Simulation summary

| Formula | System | Theory | Remark | min E_seg vs. substitutional solute in bulk Al (E_seg < 0: segregation favored) [eV] |
|---|---|---|---|---|
| Mg at the Σ11 (113)[1-10] symmetric tilt grain boundary in fcc Al | one solute atom per 0.93 nm² | RPBE | the same calculation in r2SCAN missed its lab check | -0.12 |